alpha-quartz O$_{2}$Si, pair made of a Ge atom occupying a Si lattice site and an O interstitial, charge +2, spin 1, about C1 symmetry, nucleus: O with 1 O at 1.22 Å, part of the defect and with the most spin / r2SCAN on HSE06 geometries (remark: in a test radical the isotropic part was over 25% off the all-electron value) / ¹⁷O hyperfine coupling (A$_{xx}$ + A$_{yy}$ + A$_{zz}$)/3: -60.1 MHz / anisotropic ¹⁷O hyperfine coupling constant b (A∥ = a + 2b): 54.4 MHz